Calculated properties

In5P3Sb2 (#5), (100) slab, 19.4 Å thin film by r²SCAN => ionization potential 4.51 eV
tetragonal strontium iron rhenium oxide, (100) slab, 11.0 Å thin film by r²SCAN+rVV10 (remark: doubtful) => ionization potential 3.96 eV
InSnBr3 (#148), (10-11) slab, 12.8 Å thin film by HLE17 => ionization potential 6.67 eV
calcium metavanadate (#15), (110) slab, 14.0 Å thin film by HSE06 => ionization potential 7.87 eV